Calculated properties

amorphous 1:4:1 indium-gallium-zinc oxide, O atom (neighbours Zn at 1.85 Å (which has 4 O), Ga at 2.07 Å (4 O), In at 2.12 Å (5 O), In at 2.13 Å (6 O); 2.95 Å from the defect) at an O vacancy (charge +1; the missing O was bonded to 3 Ga; nearest metals Ga at 1.8 Å, Ga at 2.1 Å, Ga at 3.0 Å, Zn at 3.1 Å and Ga at 3.5 Å) / HSE06 on r²SCAN geometries (remark: not checked against measurements; a learned potential made the glass; this form is never the stable one in HSE06) / isotropic ¹⁷O hyperfine coupling: -70.6 MHz / principal ¹⁷O hyperfine value (smallest in size): -64.1 MHz / principal ¹⁷O hyperfine value (middle in size): -64.1 MHz / principal ¹⁷O hyperfine value (largest in size): -83.5 MHz
Si(100)-(2×1) fully terminated by H–Si–Si–NH2 dimers, all oriented the same way along the row, reaction N-H* + SiH2(NEt2)2 → N-SiH2(NEt2)* + HNEt2 (first ligand exchange), 1.18 nm² cell / r²SCAN+rVV10 (remark: crowded by its periodic images) / zero-point correction to the activation barrier (from the adsorbed state): 0.00 eV / zero-point correction to the transition-state energy (relative to the separated reactants): -0.01 eV
gaseous LaH(tBu)2, name: bis(tert-butyl)hydridolanthanum / ωB97M-V//ωB97X-D3(BJ) / change in the cation's energy on relaxing from the neutral's geometry: -0.92 eV / change in the anion's energy on relaxing from the neutral's geometry (the anion is rearranged): -0.22 eV
Janus monolayer PbGeTe2 of SnS type with Ge–Te in the top sublayer and Pb–Te in the bottom sublayer, in a form with no polar shift, on its own relaxed lattice / DFT (PBEsol) (remark: not checked against measurements) / energy relative to the polar form: 40.84 meV per 4-atom cell
A-lanthanum oxide, Co_La defect, charge +2, spin 3, about Cs symmetry, nucleus: La with 7 O at 2.32 to 2.77 Å, 3.39 Å from the atom with the most spin / hybrid DFT (HSE06) (remark: hardly checked against measurements for such a metal; a lower, rearranged state exists; the isotropic part lacks core polarization) / principal ¹³⁹La hyperfine value (smallest in size): 4.34 MHz / principal ¹³⁹La hyperfine value (middle in size): 4.67 MHz / principal ¹³⁹La hyperfine value (largest in size): 9.03 MHz
potassium tantalate in Pm-3m, #221, cubic perovskite structure, in tension along [100], other stresses relaxed / DFT (r2SCAN) / Young's modulus (at small strain): 442 GPa
amorphous 1:2:1 indium-gallium-zinc oxide, O atom (bonded to 1 In and 2 Ga; 2.84 Å from the defect) at an O vacancy with one H 3.9 Å away (charge -1; as H on metal; the missing O was bonded to 1 In, 2 Ga and 1 Zn; the metals nearest to the vacant site are Ga at 1.8 Å, In at 2.0 Å, In at 2.2 Å, Zn at 2.5 Å and In at 3.2 Å) / DFT (r2SCAN) (remark: such values missed their lab check; a learned potential made the glass; the structure isn't a minimum in HSE06; metals trap two of the electrons, and in HSE06 such forms are almost never as stable as charge +1) / quadrupole coupling C_Q of ¹⁷O: 4.94 MHz / field-gradient asymmetry η: 0.74
bare a-InGaZnO4, one impact of a neutral 5 eV F atom, incident along the normal, aimed at a point 0.1 Å from the highest In atom, on a line that passes 1.69 Å from O at the top and 0.10 Å from In 1.2 Å below the top, slab at 0 K, depths below the host's highest atom, negative above it / r²SCAN molecular dynamics (remark: one trajectory, not a mean; a learned potential made the glass) / depth of the projectile (at 56.4 fs): -1.34 Å / depth of the projectile (at 74.4 fs): -1.99 Å
reaction AlH3(N(CH3)3)* → AlH3* + N(CH3)3* on Al-terminated Al3Ta(110) precovered with 15.1 F per nm², 1.4 nm² cell / harmonic transition-state theory on r²SCAN+rVV10//rev-vdW-DF2 (remark: the same calculation in rev-vdW-DF2 missed its lab check on clean surfaces' barriers; the layer has a lower arrangement that the search missed; the surface itself rearranges; counts from the reactant's rearranged layer; the top may be too high, as its layer is in a higher form than the reactant's; the search may have missed a lower arrangement of the layer; may include a further rebuilding of the surface; any barrier to entering the layer is left out; only an estimate, as no saddle converged; may be too fast, as any rise to the separated fragments isn't counted) / log10 of the reaction probability per collision from the gas (300 °C, if the layer doesn't block it): 0.0
W in Pm-3n, dissolved Ag / PBEsol on r²SCAN geometries (remark: the same calculation in r2SCAN missed its lab check on differences between solutes) / equilibrium activation energy of diffusion by vacancies, from its most stable site: 6.48 eV
initially clean anatase TiO2(001) after adsorption of 3.1 HF/nm², 1.28 nm² cell / r²SCAN+rVV10 (remark: a rebuilt layer, which a real surface needn't reach; from a provisional projection; the starting surface has a lower form) / mean H-O ICOHP (added H bonded to 1 O): -9.33 eV / mean H-O bond order ICOBI (added H bonded to 1 O): 0.74
reaction MoO2(acac)2* → MoO2(acac)* + acac* on Mo(110) precovered with 9.1 CO per nm², 1.75 nm² cell, acac: acetylacetonate / RPBE//rev-vdW-DF2 (remark: DFT didn't follow the whole path) / energy of the transition state relative to the gas-phase reactant: 2.11 eV / energy of the transition state less that on the clean surface, both relative to the gas: 4.63 eV
amorphous Ga-Zn oxide (Ga:Zn = 2:1), O atom (bonded to 3 Ga; to 2 Ga without the defect; 3.33 Å from the defect) at interstitial H (charge -1; as a hydroxyl; nearest metals Ga at 2.5 Å, Ga at 2.7 Å, Ga at 3.1 Å, Ga at 3.3 Å and Ga at 3.3 Å) / DFT (r2SCAN) (remark: such values missed their lab check; a learned potential made the glass; metals trap two of the electrons; includes a lasting rearrangement of the glass) / quadrupole coupling C_Q of ¹⁷O: 6.21 MHz / field-gradient asymmetry η: 0.28
decomposition of surface-bound Ir(CH2CHCH2)3 to surface-bound Ir(CH2CHCH2)2(CH2CHCH) and H on Ir(211) with 7.7 coadsorbed CO per nm², 1.82 nm² cell / rev-vdW-DF2 (remark: this method missed its lab check on clean surfaces' barriers; any barrier to entering the layer is left out) / energy of the transition state relative to the gas-phase reactant: -1.76 eV
wurtzite aluminum nitride, Zn_Al-S_N complex, charge +1, spin 1/2, about Cs symmetry, nucleus: Al with 4 N at 1.89 to 1.91 Å, 1.91 Å from the atom with the most spin / DD-PBE0 on HSE06 geometries (remark: the isotropic part lacks core polarization) / isotropic ²⁷Al hyperfine coupling a: -21.8 MHz / axial ²⁷Al hyperfine coupling b (A∥ = a + 2b): 0.63 MHz
beta-Si3N4 in P63/m, Nb on Si's site, charge -1, spin 1, about Cs symmetry, nucleus: N with 2 Si at 1.69 Å and 1 Nb at 2.13 Å, 2.13 Å from the atom with the most spin / hybrid DFT (HSE06) / net p spin on the atom (in its PAW sphere): 0.006 electrons
amorphous 2:1:3 indium-gallium-zinc oxide, O atom (bonded to 2 In and 1 Ga; 3.26 Å from the defect) at an O vacancy (charge 0; the missing O was bonded to 2 In, 1 Ga and 1 Zn; nearest metals In at 1.7 Å, Zn at 1.9 Å, Ga at 2.1 Å, In at 2.7 Å and Zn at 3.7 Å) / DFT (r2SCAN) (remark: not checked against measurements; a learned potential made the glass; with the core hole its sign may differ) / initial-state O 1s binding-energy shift (relative to its element's mean in the defect-free film): 0.26 eV / initial-state O 1s binding-energy shift (relative to the same atom without the defect): 0.17 eV
(0001) face of bare titanium, ordered monolayer of the phosphonic acid C4H11O3P (R-PO(OH)2 → RPO3H* + ½ H2, R = butyl), 3.85 molecules per nm², 2 per cell / rev-vdW-DF2 (remark: this kind of calculation missed its lab check; r2SCAN+rVV10's magnetism here may be an artefact; without spin, though the layer may be magnetic) / monolayer thickness (from the uncoated surface's top atom to the molecules', not counting H): 6.9 Å
diamond(100)-(2×1), with one H on each dimer atom, etch step (*C)CH3 → *CH + CH2(g) (CH2 leaving; once the site has reacted with 2 H2), 1.01 nm² cell / r²SCAN+rVV10 (remark: may include the relief of strain in an etched pit) / length of the new C-H bond in the product: 1.06 Å
BPSG dielectric containing three boron and two phosphorus atoms per 14 silicon atoms (represented by Si28B6P4O75), reaction P=O + H2 → P(H)-OH of one molecule with one P=O bond, at one 1.45 Å bond picked as typical, with the attacked P bonded to O at 1.45, O at 1.57, O at 1.57 and O at 1.58 Å, and the double bond's O to 1 P, in the product / r²SCAN+rVV10 (remark: the glass is a bond-switching model) / distance from the attacked P to the double bond's O: 1.60 Å / distance from the attacked P to the molecule's attacking H: 1.41 Å / distance from the molecule's attacking H to the transferred H: 3.00 Å / distance from the double bond's O to the transferred H: 0.98 Å
vacant O site near the boundary between non-crystalline SiO2 and non-crystalline InGaZnO4 (model 2), 1.8 Å into the amorphous SiO2 from interface 1, total charge 0, reaction: among the atoms of Si-Si + H2S, a step that breaks In-O, In-O, In-O, Zn-O, O-H and Si-S and forms In-O, In-O, In-O, In-S, Zn-S, Zn-O and Si-H / DFT (r2SCAN) (remark: one path at one site in one model; a more direct path may be much lower; may include a change elsewhere in the stack; only one step of a longer route, starting from an intermediate; only H's modes are counted; not checked against measurements) / zero-point correction to the forward barrier (with hydrogen): -0.142 eV / zero-point correction to the forward barrier (with deuterium): -0.101 eV / zero-point correction to the reverse barrier (with hydrogen): -0.094 eV / zero-point correction to the reverse barrier (with deuterium): -0.066 eV / zero-point correction to the reaction energy (with hydrogen): -0.049 eV / zero-point correction to the reaction energy (with deuterium): -0.035 eV
amorphous GaZnO_x (Ga/Zn = 5/1), O atom (bonded to 2 Ga and 1 Zn; 3.32 Å from the defect) at an O vacancy holding two H (charge 0; as two H on metals; the missing O was bonded to 3 Ga; nearest metals Ga at 1.7 Å, Ga at 1.9 Å, Ga at 2.1 Å, Zn at 2.9 Å and Ga at 3.0 Å) / DFT (r2SCAN) (remark: such values missed their lab check; a learned potential made the glass) / quadrupole coupling C_Q of ¹⁷O: 4.90 MHz / field-gradient asymmetry η: 0.81
clean (111) surface of silver, band of the antisymmetric C-H stretch of CH3 bonded to Si (6 modes per cell) at the reacting site after the step SiMe3(NMe2) → SiMe3* + NMe2*, 1.2 nm² cell / r²SCAN+rVV10 (remark: the product may have lower forms) / mean length of the stretching bonds: 1.095 Å / Cartesian force constant between the bond's two atoms (along the bond): 29.7 eV/Å²
TMS-functionalized amorphous SiO2 with 2.1 O-TMS groups/nm² and 2.1 OH groups/nm², etch step (*O)3Si(OH) + HF(g) + HF(g) → (*O)2SiF(OH) + *OH + HF(g) (HF breaking the Si-O back bond, with a second HF as the proton's relay), at the Si that starts bonded to O at 1.60, O at 1.61, O at 1.62 and O at 1.65 Å, whose 1.60 Å bond breaks, 1.45 nm² cell / HSE06-D3(BJ)//r²SCAN+rVV10 with a CCSD(T) cluster correction (remark: not checked against measurements; one patch of a glass that a learned potential made; one site of one small amorphous model) / co-adsorption energy of both molecules before reaction (negative if bound): -0.94 eV / reaction energy (from the separated reactants to the separated products): 0.58 eV / reaction energy (from the separated reactants to the adsorbed products, before desorption): 0.22 eV
OH⁻-mediated Al–P bond scission in the AlP model cluster AlCl2(H2O)-PH2 in water, 3 further explicit waters, etchant at 1 mol/L, hydrolysis / B3LYP-D4/C-PCM (remark: this method missed its lab check; a lower path may exist; the metal has fewer neighbors than in many solids, so may react far more easily than its film; the metal may hold too few waters; ωB97M-V's barriers on metals are below measured ones) / Gibbs energy rise at 25 °C (between the two points that set ωB97M-V's barrier): 61.7 kJ/mol
aluminum arsenide in F-43m, #216, in compression along [100], other stresses relaxed / DFT (r2SCAN) / Young's modulus (at small strain): 81 GPa
R3m InGaZnO4 with 11.1% of the In atoms replaced by V (1.4×10²¹ cm⁻³), crystal with Ga and Zn in separate layers, periodic array of neutral dopants, at the undoped r2SCAN lattice, site symmetry m, no spin-orbit coupling / DFT (r2SCAN) (remark: not checked against measurements; another form is close in energy, and other methods may prefer it; the relaxation didn't fully converge) / mean energy of the third-lowest majority-spin V d level in the conduction band (above the valence band edge): 5.33 eV / bottom of the third-lowest majority-spin V d level in the conduction band (above the valence band edge): 4.89 eV / top of the third-lowest majority-spin V d level in the conduction band (above the valence band edge): 5.59 eV / filling of the third-lowest majority-spin V d level in the conduction band: 0.0 % / share on V of the third-lowest majority-spin V d level in the conduction band: 43 %
OH-terminated 4H-SiC(0001) (one OH per surface Si atom), band of the O-H stretch of hydrogen-bonded OH bonded to Si (9 modes per cell) at the reacting site before the step O-H* + MoO2Cl2 → O-MoO2Cl* + HCl, 1.0 nm² cell / rev-vdW-DF2 (remark: an idealized termination) / harmonic wavenumber (intensity-weighted mean): 3492 cm-1
wurtzite GaN in P63mc, K on Ga's site, charge +1, spin 3/2, about Cs symmetry, nucleus: N with 3 Ga at 1.94 to 1.96 Å and 1 K at 2.36 Å, with the most spin, mean of 3 alike / PBEsol on HSE06 geometries (remark: a state with opposed spins is lower; the ground state is unsure) / isotropic ¹⁴N hyperfine coupling a: 6.21 MHz / axial ¹⁴N hyperfine coupling b (A∥ = a + 2b): 9.63 MHz / quadrupole coupling eQVzz/h of ¹⁴N: 2.12 MHz / net spin on the atom (in its Voronoi cell): 0.616 electrons
germanium-I, O_i-N_Ge complex, at the measured lattice, charge +1, Cs symmetry, atom: the defect's O, with 2 Ge as neighbours / DFT (r2SCAN) / single-atom (Einstein) wavenumber (stiffest axis, with all other atoms held): 810 cm-1 / single-atom (Einstein) wavenumber (middle axis, with all other atoms held): 339 cm-1 / single-atom (Einstein) wavenumber (softest axis, with all other atoms held): 122 cm-1
bare C54-TiSi2(001), Cl atom (bonded to W) of intact adsorbed WCl5, coverage 0.64 per nm² / r²SCAN on r²SCAN+rVV10 geometries (remark: the thin slab distorts; the surface is metastable, as it has a lower form; at best metastable, as a reacted form is lower) / Bader charge of Cl (ground state): -0.59 e
elementary step Al(CH3)BrCl* → AlBrCl* + CH3* on the Al-terminated D0₂₃-ZrAl3(110) slab / RPBE//rev-vdW-DF2 (remark: this method puts whole depositions too far uphill) / reaction energy (each species adsorbed separately): 0.21 eV